Computed values

At the r²SCAN+rVV10 level, KYTe2 (R-3m) shows an enthalpy of formation of -1.67 eV per atom.
At the HSE06 level, Li2CaGeO4 (I-42m) shows a net magnetic moment μ of 0.00 μB per atom.
According to derived from VASP (r²SCAN) and from the RPA on formation and cohesion (on r²SCAN's orbitals), D023 hafnium trialuminide has an absolute difference between the RPA and DFT formation energies of 0.04 eV per atom.
According to r²SCAN+rVV10, K2Sn2Se5 (C2/c) has a density ρ of 4.42 g/cm³, an energy above the lowest-energy combination of other phases of -7 meV atom⁻¹ and an atomization energy per atom of 3.34 eV per atom.
At the HSE06 level, Cd₄TeSeS₂ (I4̄, #82) shows a calculated smallest direct band-gap energy E$_{g}$,dir of 1.68 eV and a calculated band gap including spin-orbit coupling of 1.55 eV.
At the r2SCAN level, the (211) facet of Ca$_{4}$Rh$_{7}$Bi$_{6}$ intermetallic (Im$\bar{3}$m, cubic) shows a surface energy of 0.95 J/m².
According to r2SCAN, the (10$\bar{1}$7) facet of potassium iridium sulfide KIrS$_{2}$ (R$\bar{3}$m, rhombohedral) has a surface energy of 0.63 J/m².
At the r²SCAN+rVV10 level, tellurium disulfide (R$\bar{3}$m, rhombohedral) shows a calculated E$_{g}$ (freestanding monolayer) of 0.75 eV.
According to r²SCAN+rVV10, CdAg$_{2}$SiTe$_{3}$Se (P1, triclinic) has a volume per atom of 29.5 Å³ per atom.
According to r²SCAN+rVV10, the (102) surface of Ba5Bi2O2 (P4/mmm) has a surface energy of 0.59 J/m².
According to r2SCAN, the (211) facet of MoIr$_{7}$ intermetallic (Fm$\bar{3}$m, cubic) has a surface energy of 3.05 J/m².
According to r²SCAN+rVV10, Sr3Pd4As4 (Immm) has a density ρ of 6.95 g/cm³, an energy above the lowest-energy combination of other phases of 20 meV atom⁻¹, an atomization energy per atom of 4.23 eV per atom and a N(E$_{F}$) of 0.50 per eV per atom.
According to r²SCAN+U, Fe$_{2}$CaSi$_{4}$O$_{12}$ (C2, monoclinic) has a maximum local magnetic moment of 4.06 μ_B, a J$_{s}$ of 0.00 T and an energy advantage of parallel spin alignment over the best alternative arrangement of -8 meV per magnetic atom.
According to r2SCAN, the (100) facet of lanthanum cobalt antimonide LaCoSb$_{2}$ (P4/nmm, tetragonal) has a surface energy of 0.91 J/m².
At the DD-r²SCANH with spin-orbit coupling level, chalcopyrite lithium gallium telluride shows a calculated band gap of 2.56 eV. Experimentally, it has a band gap of 2.31 eV (chalcopyrite).
At the PBEsol level, Ti$_{2}$Cu$_{3}$ intermetallic (P4/nmm, tetragonal) (remark: the magnetic order is undecided) shows a maximum local magnetic moment of 0.26 μ_B, a J$_{s}$ of 0.00 T, a magnitude of the spin polarisation of the Fermi-level density of states of 0.00 % and an energy advantage of parallel spin alignment over the best alternative arrangement of -2 meV per magnetic atom.
At the diffusion Monte Carlo on cohesion (with LDA's fixed nodes, against r²SCAN) level, strontium arsenate (R$\bar{3}$m, rhombohedral) shows a cohesive energy correction ΔE$_{coh}$ from diffusion quantum Monte Carlo of 0.01 eV per atom.
At the HSE06 level, Al$_{6}$Sr$_{4}$O$_{12}$Te (I$\bar{4}$3m, cubic) shows a calculated smallest direct band-gap energy E$_{g}$,dir of 3.76 eV.
According to HSE06, AgInTeSe (Cc) has a calculated smallest direct band-gap energy E$_{g}$,dir of 0.92 eV and a calculated band gap including spin-orbit coupling of 0.78 eV.
According to r²SCAN+U, beta-CuNa$_{2}$P$_{2}$O$_{7}$ has a spin-spiral energy gain over the lowest collinear state of 0.0 meV per magnetic atom, a deviation from collinearity of the nearest mutually rotated spins in the spin spiral of 0.00 deg and a spin-spiral rotation angle per unit length of 0 ° per nm.
At the HSE06 level, Hg$_{3}$S$_{2}$F$_{2}$ (I2$_{1}$3, cubic) shows a calculated band gap of 3.25 eV.
According to PET-OMat corrected by r²SCAN, by heating in classical dynamics, cubic manganese hexafluorozirconate has a first structural phase transition temperature (change in average-structure symmetry, MD with a DFT-corrected MLIP) of 75 K.
According to r2SCAN, the zirconium titanium nitride ZrTi$_{5}$N$_{6}$ (C2/m, monoclinic) has a density ρ of 5.77 g/cm³, an energy above the lowest-energy combination of other phases of 39 meV atom⁻¹, an atomization energy per atom of 6.73 eV per atom and a N(E$_{F}$) of 0.42 per eV per atom.
According to r²SCAN+U, the (103) facet of gadolinium nickel oxide Gd$_{2}$NiO$_{4}$ (I4/mmm, tetragonal) (remark: perhaps lowered by a distortion) has a surface energy of 0.99 J/m².